We ran DFT (r2SCAN) on Cu3Mg8SbO12 (P-31m) and found that its net magnetic moment is 0.00 μB per atom.
When Gd2Si2O7 (Pnma) is calculated with r2SCAN, with HSE06's ε∞, the highest vibration at Γ, with the longitudinal shift is 1070 cm⁻¹.
When Bi4Sc4TiSn3O24 (Cmm2) is calculated with r2SCAN+rVV10, the net magnetic moment is 0.00 μB per atom.
When Ta4C2As (P6_3/mmc) is calculated with DFT-PBEsol, the net magnetic moment is 0.00 μB per atom.
We ran r2SCAN+rVV10 on SbTe (Pm) and found that its theoretical band gap is 0.00 eV.
When Mg3(SO4)2(SeO4) (Cmcm) is calculated with DFT (r2SCAN), the theoretical band gap is 4.91 eV.
When λ-MnO2 is calculated with r2SCAN+U, the formation energy is -1.77 eV per atom. Measurements on MnO2 (phase not stated) find a formation enthalpy of -125.4 kcal/mol (298 K).
When Cu3VO4 (C2/c) is calculated with r2SCAN+U, the volume is 11.5 Å³ per atom.